First-principles data

| Crystal | Case | Functional | Remark | Initial-state zinc 1s core-electron binding energy minus its mean value in the film without defects [eV] | Change in the atom's initial-state Zn 1s binding energy on introducing the defect [eV] |
|---|---|---|---|---|---|
| amorphous Ga-Zn oxide (Ga:Zn = 1:1) | Zn atom (bonded to 3 O; to 4 O without the defect; 2.49 Å from the defect) at interstitial H (charge -1; as a hydroxyl; nearest metals Zn at 2.3 Å, Zn at 2.5 Å, Zn at 2.6 Å, Zn at 2.6 Å and Ga at 2.8 Å) | r²SCAN | not checked against measurements; a learned potential made the glass; metals trap two of the electrons; without the cell's charged background, about 0.2 eV higher per unit of positive charge; with the core hole its sign may differ | 0.71 | 0.49 |